Calculated properties

Task: estimate the r²SCAN+rVV10 result for KGd2CuSe4 (Cmcm).
Answer: RMS atomic displacement (Cu, a axis, 298 K) 0.122 Å, root mean square displacement (RMSD) of Cu along the crystallographic b axis at 298 K 0.122 Å, rms thermal displacement of Cu atoms parallel to c at 298 K 0.111 Å, RMS atomic displacement (Se, a axis, 298 K) 0.089 Å, root mean square displacement (RMSD) of Se along the crystallographic b axis at 298 K 0.100 Å and rms thermal displacement of Se atoms parallel to c at 298 K 0.107 Å

Q: What does DFT (r2SCAN) give for CaMgIn4S8 (#160)?
A: The rms thermal displacement of Ca atoms parallel to c at 298 K is 0.130 Å, the rms vibrational amplitude of calcium in a direction perpendicular to c at 298 K is 0.125 Å, the rms thermal displacement of Mg atoms parallel to c at 298 K is 0.113 Å, the rms vibrational amplitude of magnesium in a direction perpendicular to c at 298 K is 0.140 Å, the rms thermal displacement of In atoms parallel to c at 298 K is 0.127 Å and the rms vibrational amplitude of indium in a direction perpendicular to c at 298 K is 0.116 Å.

Q: What does DFT (r2SCAN) give for LaNiSn (#62)?
A: The RMS atomic displacement (Sn, a axis, 298 K) is 0.089 Å, the root mean square displacement (RMSD) of Sn along the crystallographic b axis at 298 K is 0.084 Å and the rms thermal displacement of Sn atoms parallel to c at 298 K is 0.093 Å.

Q: What does DFT (r2SCAN) give for Li4TaN3 (Ibca)?
A: The RMS atomic displacement (N, a axis, 298 K) is 0.077 Å, the root mean square displacement (RMSD) of N along the crystallographic b axis at 298 K is 0.076 Å and the rms thermal displacement of N atoms parallel to c at 298 K is 0.076 Å.

Task: estimate the DFT (r2SCAN) result for NaC2O2 (P21/c).
Answer: RMS atomic displacement (Na, a axis, 298 K) 0.127 Å, root mean square displacement (RMSD) of Na along the crystallographic b axis at 298 K 0.143 Å, rms thermal displacement of Na atoms parallel to c at 298 K 0.126 Å, RMS atomic displacement (C, a axis, 298 K) 0.111 Å, root mean square displacement (RMSD) of C along the crystallographic b axis at 298 K 0.108 Å and rms thermal displacement of C atoms parallel to c at 298 K 0.107 Å

Q: What does DFT (r2SCAN) give for NaMgCl3 (#148)?
A: The rms thermal displacement of Na atoms parallel to c at 298 K is 0.150 Å, the rms vibrational amplitude of sodium in a direction perpendicular to c at 298 K is 0.149 Å, the rms thermal displacement of Mg atoms parallel to c at 298 K is 0.127 Å, the rms vibrational amplitude of magnesium in a direction perpendicular to c at 298 K is 0.118 Å, the rms thermal displacement of Cl atoms parallel to c at 298 K is 0.137 Å and the rms vibrational amplitude of chlorine in a direction perpendicular to c at 298 K is 0.131 Å.

Q: What does DFT (r2SCAN) give for AgMgF6 (#2)?
A: The RMS atomic displacement (Ag, a axis, 298 K) is 0.084 Å, the root mean square displacement (RMSD) of Ag along the crystallographic b axis at 298 K is 0.086 Å, the rms thermal displacement of Ag atoms parallel to c at 298 K is 0.082 Å, the RMS atomic displacement (Mg, a axis, 298 K) is 0.098 Å, the root mean square displacement (RMSD) of Mg along the crystallographic b axis at 298 K is 0.102 Å and the rms thermal displacement of Mg atoms parallel to c at 298 K is 0.095 Å.

Q: What does r²SCAN+rVV10 give for Li(O2)4 (#10)?
A: The RMS atomic displacement (Li, a axis, 298 K) is 0.153 Å, the root mean square displacement (RMSD) of Li along the crystallographic b axis at 298 K is 0.184 Å, the rms thermal displacement of Li atoms parallel to c at 298 K is 0.182 Å, the RMS atomic displacement (O, a axis, 298 K) is 0.152 Å, the root mean square displacement (RMSD) of O along the crystallographic b axis at 298 K is 0.186 Å and the rms thermal displacement of O atoms parallel to c at 298 K is 0.174 Å.

Task: estimate the DFT (r2SCAN) result for Pr4NS3Cl3 (#186).
Answer: rms thermal displacement of Pr atoms parallel to c at 298 K 0.102 Å, rms vibrational amplitude of praseodymium in a direction perpendicular to c at 298 K 0.114 Å, rms thermal displacement of N atoms parallel to c at 298 K 0.089 Å, rms vibrational amplitude of nitrogen in a direction perpendicular to c at 298 K 0.089 Å, rms thermal displacement of S atoms parallel to c at 298 K 0.110 Å and rms vibrational amplitude of sulfur in a direction perpendicular to c at 298 K 0.118 Å

Q: What does DFT (r2SCAN) give for ScAl7N8 (#8)?
A: The RMS atomic displacement (N, a axis, 298 K) is 0.062 Å, the root mean square displacement (RMSD) of N along the crystallographic b axis at 298 K is 0.061 Å and the rms thermal displacement of N atoms parallel to c at 298 K is 0.061 Å.

Task: estimate the DFT (r2SCAN) result for Ba2SrO3 (#71).
Answer: RMS atomic displacement (O, a axis, 298 K) 0.107 Å, root mean square displacement (RMSD) of O along the crystallographic b axis at 298 K 0.111 Å and rms thermal displacement of O atoms parallel to c at 298 K 0.106 Å

Q: What does r²SCAN+U give for BaGd2NiO5 (#71)?
A: The RMS atomic displacement (Ba, a axis, 298 K) is 0.117 Å, the root mean square displacement (RMSD) of Ba along the crystallographic b axis at 298 K is 0.086 Å, the rms thermal displacement of Ba atoms parallel to c at 298 K is 0.087 Å, the RMS atomic displacement (Gd, a axis, 298 K) is 0.066 Å, the root mean square displacement (RMSD) of Gd along the crystallographic b axis at 298 K is 0.063 Å and the rms thermal displacement of Gd atoms parallel to c at 298 K is 0.059 Å.

Q: What does DFT (r2SCAN) give for SrAg2Si2 (#139)?
A: The rms thermal displacement of Sr atoms parallel to c at 298 K is 0.092 Å, the rms vibrational amplitude of strontium in a direction perpendicular to c at 298 K is 0.084 Å, the rms thermal displacement of Ag atoms parallel to c at 298 K is 0.095 Å, the rms vibrational amplitude of silver in a direction perpendicular to c at 298 K is 0.103 Å, the rms thermal displacement of Si atoms parallel to c at 298 K is 0.083 Å and the rms vibrational amplitude of silicon in a direction perpendicular to c at 298 K is 0.089 Å.

Task: estimate the DFT (r2SCAN) result for InAl2CrS6 (C2/c).
Answer: RMS atomic displacement (Cr, a axis, 298 K) 0.081 Å, root mean square displacement (RMSD) of Cr along the crystallographic b axis at 298 K 0.077 Å, rms thermal displacement of Cr atoms parallel to c at 298 K 0.075 Å, RMS atomic displacement (S, a axis, 298 K) 0.101 Å, root mean square displacement (RMSD) of S along the crystallographic b axis at 298 K 0.093 Å and rms thermal displacement of S atoms parallel to c at 298 K 0.088 Å

Q: What does r²SCAN+rVV10 give for Sr3AsN (#62)?
A: The RMS atomic displacement (Sr, a axis, 298 K) is 0.113 Å, the root mean square displacement (RMSD) of Sr along the crystallographic b axis at 298 K is 0.111 Å, the rms thermal displacement of Sr atoms parallel to c at 298 K is 0.113 Å, the RMS atomic displacement (As, a axis, 298 K) is 0.118 Å, the root mean square displacement (RMSD) of As along the crystallographic b axis at 298 K is 0.110 Å and the rms thermal displacement of As atoms parallel to c at 298 K is 0.118 Å.

Task: estimate the DFT (r2SCAN) result for ScPtAl (Pnma).
Answer: RMS atomic displacement (Al, a axis, 298 K) 0.094 Å, root mean square displacement (RMSD) of Al along the crystallographic b axis at 298 K 0.079 Å and rms thermal displacement of Al atoms parallel to c at 298 K 0.080 Å

Q: What does DFT (r2SCAN) give for Rb2CrO4 (rubidium chromate) (#62)?
A: The RMS atomic displacement (O, a axis, 298 K) is 0.158 Å, the root mean square displacement (RMSD) of O along the crystallographic b axis at 298 K is 0.169 Å and the rms thermal displacement of O atoms parallel to c at 298 K is 0.166 Å.

Task: estimate the r²SCAN+rVV10 result for GeS2 (P42/nmc).
Answer: rms thermal displacement of Ge atoms parallel to c at 298 K 0.130 Å, rms vibrational amplitude of germanium in a direction perpendicular to c at 298 K 0.095 Å, rms thermal displacement of S atoms parallel to c at 298 K 0.126 Å and rms vibrational amplitude of sulfur in a direction perpendicular to c at 298 K 0.111 Å

Task: estimate the r²SCAN+rVV10 result for CsSmZnTe3 (#63).
Answer: RMS atomic displacement (Cs, a axis, 298 K) 0.144 Å, root mean square displacement (RMSD) of Cs along the crystallographic b axis at 298 K 0.143 Å, rms thermal displacement of Cs atoms parallel to c at 298 K 0.194 Å, RMS atomic displacement (Sm, a axis, 298 K) 0.103 Å, root mean square displacement (RMSD) of Sm along the crystallographic b axis at 298 K 0.139 Å and rms thermal displacement of Sm atoms parallel to c at 298 K 0.108 Å

Task: estimate the r²SCAN+U result for SrLaFeSnO6 (#7).
Answer: RMS atomic displacement (O, a axis, 298 K) 0.082 Å, root mean square displacement (RMSD) of O along the crystallographic b axis at 298 K 0.087 Å and rms thermal displacement of O atoms parallel to c at 298 K 0.084 Å

Task: estimate the r²SCAN+U result for Gd3MoO7 (#19).
Answer: RMS atomic displacement (Gd, a axis, 298 K) 0.076 Å, root mean square displacement (RMSD) of Gd along the crystallographic b axis at 298 K 0.067 Å, rms thermal displacement of Gd atoms parallel to c at 298 K 0.066 Å, RMS atomic displacement (Mo, a axis, 298 K) 0.065 Å, root mean square displacement (RMSD) of Mo along the crystallographic b axis at 298 K 0.053 Å and rms thermal displacement of Mo atoms parallel to c at 298 K 0.057 Å

Q: What does DFT (r2SCAN) give for Ba2Mg3H10 (C2/m)?
A: The RMS atomic displacement (H, a axis, 298 K) is 0.163 Å, the root mean square displacement (RMSD) of H along the crystallographic b axis at 298 K is 0.161 Å and the rms thermal displacement of H atoms parallel to c at 298 K is 0.166 Å.

Task: estimate the r²SCAN+U result for FeIn2AlO6 (#146).
Answer: rms thermal displacement of Fe atoms parallel to c at 298 K 0.066 Å, rms vibrational amplitude of iron in a direction perpendicular to c at 298 K 0.062 Å, rms thermal displacement of In atoms parallel to c at 298 K 0.067 Å, rms vibrational amplitude of indium in a direction perpendicular to c at 298 K 0.059 Å, rms thermal displacement of Al atoms parallel to c at 298 K 0.065 Å and rms vibrational amplitude of aluminum in a direction perpendicular to c at 298 K 0.061 Å

Task: estimate the DFT (r2SCAN) result for NiSi (nickel monosilicide) (#59).
Answer: RMS atomic displacement (Ni, a axis, 298 K) 0.080 Å, root mean square displacement (RMSD) of Ni along the crystallographic b axis at 298 K 0.073 Å, rms thermal displacement of Ni atoms parallel to c at 298 K 0.058 Å, RMS atomic displacement (Si, a axis, 298 K) 0.079 Å, root mean square displacement (RMSD) of Si along the crystallographic b axis at 298 K 0.074 Å and rms thermal displacement of Si atoms parallel to c at 298 K 0.058 Å